r2SCAN on r2SCAN+rVV10 geometries gives HfS₂:Re (space group P-3m1) with Re substituting 4.17% of Hf, [Re_Hf] = 6.2×10²⁰ cm⁻³ (layered bulk, neutral dopants in a periodic supercell, undoped r2SCAN+rVV10 lattice parameters, without SOC) (remark: not checked against measurements) a mean energy of the minority-spin Re d level in the conduction band (above the valence band edge) of 1.38 eV, a bottom of the minority-spin Re d level in the conduction band (above the valence band edge) of 1.21 eV, a top of the minority-spin Re d level in the conduction band (above the valence band edge) of 1.45 eV, a filling of the minority-spin Re d level in the conduction band of 0.0 % and a share on Re of the minority-spin Re d level in the conduction band of 47 %.